Simulation summary

With r²SCAN, we obtain for N on Se's site next to a vacancy of Se in zinc-blende ZnSe (space group F-43m) (charge -1, Cs symmetry, local vibrational mode: the highest of 4, mainly a stretch of Zn-N) (remark: the structure may be metastable in r2SCAN) a Δω$_{harm}$ (¹⁴N → ¹⁵N at the defect N) of -18.2 cm⁻¹.
With r²SCAN, we obtain for C_i near the a-HfO$_2$/a-InGaZn$_4$O$_7$ interface (4.5 Å into the amorphous InGaZn4O7 from interface 2, bonded to 3 O at charge +4, bonded to 1 Ga + 2 O at charge +2, Fermi level at the VBM of amorphous InGaZn4O7, against graphite) (remark: one site in one model; not converged with the cell's size; not checked against measurements) a formation energy, charge state +4 of -4.12 eV and a formation energy, charge state +2 of -1.68 eV.
Calculations on the reaction Al(N(CH3)2)2Cl* → Al(N(CH3)2)2* + Cl* on Al-terminated D023-ZrAl3(110) with harmonic transition-state theory on optB88-vdW//rev-vdW-DF2 (remark: the same calculation in rev-vdW-DF2 missed its lab check on barriers) yield a decadic logarithm of the forward rate coefficient in s⁻¹ at 200 °C of 9.6, a decadic logarithm of the forward rate coefficient in s⁻¹ at 300 °C of 10.2, a decadic logarithm of the forward rate coefficient in s⁻¹ at 400 °C of 10.6, a log10 k$_b$ (s⁻¹ per site, unit coverages) at 300 °C of 10.5 and a log10 of the reaction probability per incident gas molecule at 300 °C of 0.0.
With ωB97M-V//ωB97X-D3(BJ), we obtain for gaseous Mo(OH)Cl3I a multiplicity of the electronic ground state of 2.
With r2SCAN+rVV10, we obtain for a C atom (bonded to 2 H, O and C) of intact adsorbed EtOH on clean Si(111)-(2×2) adatom–rest-atom surface (0.65 nm⁻² coverage) (remark: the real surface's full reconstruction is left out) a C–H bond length of 1.09 Å, a C–O bond length of 1.48 Å, a bond length d(C-C) of 1.50 Å and a vertical distance above the highest heavy atom of the adsorbate-free surface of 2.6 Å.
With r2SCAN on r2SCAN+rVV10 geometries, we obtain for a C atom (bonded to 3 H and Ga; one of 2 alike) of intact adsorbed GaMe3 on bare Co(0001) (coverage 1.19 per nm²) (remark: at best metastable, as a reacted form is lower) a Bader atomic charge q(C) in the electronic ground state of -0.43 e, a Bader charge of C with the core hole (hole charge included) of -1.22 e and an adsorbate Bader electron gain in the core-hole state (overstates charge transfer) of 0.50.
Calculations on the reaction ScCp2* → Sc(cyclo[CCHCHCHCH])(Cp)* + H* on Sc/Si-terminated ScSi(010) (axes c < a < b) with RPBE//rev-vdW-DF2 yield a forward barrier E$_a$,fwd, referenced to the adsorbed reactant of 0.77 eV.
With PBEsol on rescaled r2SCAN geometries, we obtain for He bound to the Si vacancy in cobalt monosilicide (CoSi) (space group P2$_1$3) (He adjacent to 7 Co and 6 Si) (remark: not checked against measurements) an interstitial He–vacancy binding energy without zero-point correction (positive = attractive) of 3.79 eV and a He–vacancy binding energy (relative to interstitial He, positive for attraction, with r2SCAN ZPE correction) of 3.80 eV.